SevenNet-0 (machine-learned potential) gives KB2SbO6 (R-3, #148) a C44 of 15.92 GPa, a Poisson's ratio (Hill) of 0.246, an isotropic aggregate VP of 5.112 km/s, a polycrystalline shear wave velocity of 2.967 km/s and a Debye temperature from elastic wave velocities of 416.1 K.

r2SCAN gives HgSe (P6_3/mmc, #194) a formation energy per atom of -0.1 eV/atom. Experiment gives HgSe (F-43m) a formation enthalpy of -43.3 kJ/mol.

vdW-DF2 gives Pb4S2SeTe (R3m, #160) (R3m site ordering, fraction of unlike pairs = 10%) (remark: doubtful: it includes the strain energy of another functional's geometry) a relative energy taking the R-3m atomic ordering with 40% unlike-species pairs as zero of 0.205 meV/atom.

PBEsol predicts that CuNi6Ge (P-6m2, #187) (uniaxial strain ε = +2% along [1-100]) has a mean density of states in a window of roughly ±0.2 eV centred on EF of 1.257 states/eV per atom, a spin polarization around the Fermi energy of -43.38 %, a maximum atom-resolved spin moment of 0.264 μB, an energy relative to the unstrained structure of 2.631 meV/atom and a uniaxial stress σ (positive in tension) of 3.913 GPa.

HISS predicts that GaTi3N2 (P6_3/mmc, #194) (pressurized to 10 GPa) has a volume per atom of 11 Å^3/atom.

r2SCAN+D4 gives Bi2Ba4S (I4/mmm, #139) a calculated lowest direct band-gap energy E_dir of 0.938 eV.

PBEsol gives CrIr7 (Fm-3m) (+3% biaxial strain in the (111) plane) a volume per atom of 14 Å^3/atom.

PET-OMat-S (machine-learned potential) predicts that Ni5Fe2Pt (Cmmm, #65) (remark: without LO-TO splitting) has an ω_max(Γ) of 266 cm-1.